Sc6As2S [C2/m], (310) surface
functional: DFT-r2SCAN
γ_surf: 1.00 J/m^2

4H(a)-TaSe2
functional: r²SCAN+D4
calculated density: 8.28 g/cm3
ΔE vs. competing phases: -72 meV atom⁻¹
density of states at the Fermi level: 0.45 per eV per atom
experiment: density = 8.665 g/cm³ (4Ha)

AgCaAsO4 [Cmcm]
functional: DFT-r2SCAN
high-frequency dielectric constant ε_∞ (r2SCAN): 3.50

CaLiSi2 [Pnma]
functional: DFT-r2SCAN
bulk modulus B: 51 GPa